First-principles data

When a free-standing (100) slab of monoclinic (P21/c) HfO2 with 6 cation layers (at -3% biaxial strain, bare) is calculated with r2SCAN+rVV10 (remark: not checked against measurements; the k-mesh can miss a band edge), the χ (bulk CBM, two-surface average) is 2.96 eV.